Computed values

Task: estimate the rev-vdW-DF2 result for Ti(cyclo[CCHCHCHCH])Cp adsorbed on Si-terminated C49-TiSi2(021) (axes a < c < b) (remark: this method missed its lab check).
Answer: formation energy referenced to solid Ti and gas-phase CH4 and H2 8.07 eV

Q: What does HSE give for interstitial O in amorphous In-Ga-Zn oxide (In:Ga:Zn = 2:3:1) (at a site where it rests at charge 0 as a peroxide ion, with O bonded to Ga at 2.11 Å, In at 2.20 Å, In at 2.54 Å, and O bonded to Ga at 2.16 Å, In at 2.17 Å, In at 2.48 Å, Fermi level at the conduction band minimum, against ½O2) (remark: a learned potential made the glass; not checked against measurements, and a related check on crystals missed; one site in one model)?
A: The formation energy in charge state 0 is 0.95 eV.

Task: estimate the RPBE//rev-vdW-DF2 result for CH2CHC on Si-terminated TaSi2(10-12) (remark: the same calculation in rev-vdW-DF2 missed its lab check; the surface itself rearranges).
Answer: formation energy w.r.t. CH4(g) + H2(g) 3.73 eV

Task: estimate the optB88-vdW//rev-vdW-DF2 result for Hf(HI)NI adsorbed on Hf/N-terminated HfN(100) (remark: the same calculation in rev-vdW-DF2 missed its lab check; the program warned about an electronic state).
Answer: formation energy (reference phases: Hf(s), HI(g), NH3(g), H2(g)) -3.65 eV

Q: What does optB88-vdW//rev-vdW-DF2 give for PH2 adsorbed on Mo(110) (remark: the same calculation in rev-vdW-DF2 missed its lab check)?
A: The formation energy w.r.t. PH3(g) + H2(g) is -1.93 eV.

Q: What does HSE06 (relaxed in HSE06) give for single hydrogen atom at an oxygen vacancy site in amorphous In-Ga-Zn oxide, cation ratio In:Ga:Zn = 4:1:1 (mean across sites, E_F at CBM, reservoirs ½O2 and ½H2) (remark: a learned potential made the glass; not checked against measurements)?
A: The formation energy in charge state +1 is 2.96 eV.

Q: What does optB88-vdW//rev-vdW-DF2 give for cyclo[CH(SiH2)CHCHCHCH]* on Si-terminated NiSi2(111) (remark: the same calculation in rev-vdW-DF2 missed its lab check)?
A: The energy of formation from SiH4(g), CH4(g) and H2(g) is 4.42 eV.

Q: What does RPBE//rev-vdW-DF2 give for CH3CH on Rh(211) (remark: the same calculation in rev-vdW-DF2 missed its lab check)?
A: The formation energy w.r.t. CH4(g) + H2(g) is 1.63 eV.

Q: What does HSE06 (relaxed in HSE06) give for a-InGaZnO (In:Ga:Zn = 3:1:1) with one O atom replaced by N (oxygen position formerly bound to zinc (1.92 Å) and indium (2.06, 2.08 Å), electron chemical potential at the CBM, atomic references ½N2 and ½O2) (remark: a learned potential made the glass; not checked against measurements, and a related check on crystals missed; one site in one model)?
A: The formation energy in charge state +1 is 5.27 eV, the formation energy in charge state 0 is 4.55 eV and the formation energy in charge state -1 is 3.90 eV.

Q: What does r2SCAN+rVV10//rev-vdW-DF2 give for N(CH3)2 on Al-terminated RuAl(100) (remark: the same calculation in rev-vdW-DF2 missed its lab check)?
A: The energy of formation from CH4(g), NH3(g) and H2(g) is 1.15 eV.

Task: estimate the r²SCAN result for near-interfacial H_i defect in an a-Al2O3/a-InGaZn4O7 stack (z = 3.9 Å into a-InGaZn4O7 (z = 0 at interface 2), nearest bonded atoms 1 O at q = +1, 1 In and 1 Zn at q = -1, ε_F = ε_VBM of a-InGaZn4O7, μ set by molecular H2) (remark: one site in one model; includes a wider rearrangement of the stack; its depth differs with its charge; not checked against measurements).
Answer: defect formation energy in charge state +1 -1.52 eV

Q: What does rev-vdW-DF2 give for Ru(cyclo[C(CH2)CHCHCHCH]) adspecies on the (0001) surface of ruthenium (remark: this method missed its lab check)?
A: The formation energy referenced to solid Ru and gas-phase CH4 and H2 is 5.87 eV.

Task: estimate the RPBE//rev-vdW-DF2 result for SiH2I adsorbed on δ-Ni2Si(100) (b < a < c setting) with Ni termination (remark: the same calculation in rev-vdW-DF2 missed its lab check; a pose with a barely broken bond is lower; some starts fell apart, so it may be short-lived).
Answer: energy of formation from SiH4(g), HI(g) and H2(g) -2.10 eV

Q: What does DD-PBE0 give for a-InGaZnO (In:Ga:Zn = 1:3:6) with one O atom replaced by F (mean across sites, E_F at CBM, reservoirs ½F2 and ½O2) (remark: a learned potential made the glass; not checked against measurements)?
A: The formation energy in charge state +1 is -0.06 eV.

Task: estimate the optB88-vdW//rev-vdW-DF2 result for Al(CH3CH(CH2)CH3)(hfac) adsorbed on Al-terminated θ-CuAl2(001) (hfac: hexafluoroacetylacetonate) (remark: the same calculation in rev-vdW-DF2 missed its lab check).
Answer: formation energy with Al(s), CH4(g), H2O(g), HF(g) and H2(g) as reference species 7.27 eV

Task: estimate the RPBE//rev-vdW-DF2 result for W((CH3)3CN)2 adsorbed on W(110) (remark: the same calculation in rev-vdW-DF2 missed its lab check).
Answer: formation energy (reference phases: W(s), CH4(g), NH3(g), H2(g)) 6.50 eV

Task: estimate the r2SCAN+rVV10//rev-vdW-DF2 result for Ni/Si-terminated NiSi(111) with adsorbed SiClI (remark: the same calculation in rev-vdW-DF2 missed its lab check; the surface itself rearranges; a bond is so stretched that an adsorbate may be little more than its pieces; some starts fell apart, so it may be short-lived).
Answer: formation energy referenced to gas-phase HCl, SiH4, HI and H2 -3.08 eV

Task: estimate the PBEsol on r2SCAN geometries result for Ir-site vacancy in a-Ir45Ta55 (sample mean, one value per site) (remark: not checked against measurements; a learned potential made the glass; only 2 sites gave a value; sites were chosen for an easy hop of the host's atom).
Answer: E_form with bulk Ir as the reference 2.67 eV

Task: estimate the RPBE//rev-vdW-DF2 result for OH on Al-terminated Al3Ti(110) (remark: the same calculation in rev-vdW-DF2 missed its lab check).
Answer: formation energy w.r.t. H2O(g) + H2(g) -0.93 eV

Q: What does r²SCAN give for interstitial H near the interfaces of Hf0.5Zr0.5O2 over SiO2 on Si(001) (1.4 Å into the amorphous Hf0.5Zr0.5O2 from interface 3, the second interface of SiO2 with Hf0.5Zr0.5O2, bonded to 1 O at charge +1, bonded to 2 Hf + 1 Zr at charge -1, Fermi level at the VBM of Si, against H2 molecules) (remark: one site in one model; not checked against measurements)?
A: The defect formation energy in charge state +1 is 0.01 eV.

Task: estimate the optB88-vdW//rev-vdW-DF2 result for SiBr2N(CH3)2 adsorbed on Si-terminated HfSi(210) (axes b < c < a) (remark: the same calculation in rev-vdW-DF2 missed its lab check; a bond is so stretched that an adsorbate may be little more than its pieces; some starts fell apart, so it may be short-lived).
Answer: formation energy, gas references CH4, NH3, SiH4, HBr and H2 -2.18 eV

Task: estimate the r²SCAN result for Cl-doped amorphous In-Zn-O (one Cl_O, In:Zn = 5:1) (at an O site originally bonded to Zn at 2.04 Å, In at 2.27 Å, In at 2.32 Å, In at 2.43 Å, In at 2.53 Å, Fermi level at the conduction band minimum, against ½Cl2 and ½O2) (remark: a learned potential made the glass; not checked against measurements; one site in one model).
Answer: formation energy in charge state +1 0.85 eV

Q: What does HSE give for a-InGaZnO (In:Ga:Zn = 3:1:2) with one O atom replaced by N (O site coordinated by one Ga (1.85 Å), two Zn (2.02, 2.05 Å) and one In (2.11 Å) in the pristine host, Fermi level at CBM, relative to ½N2 and ½O2) (remark: a learned potential made the glass; not checked against measurements, and a related check on crystals missed; one site in one model; includes a lasting rearrangement of the glass)?
A: The formation energy in charge state +1 is 5.03 eV.

Q: What does r2SCAN+rVV10//rev-vdW-DF2 give for MoO2(NH2)Br2 on Mo/N-terminated β-Mo2N(001) (remark: the same calculation in rev-vdW-DF2 missed its lab check)?
A: The formation energy with Mo(s), HBr(g), NH3(g), H2O(g) and H2(g) as reference species is -7.05 eV.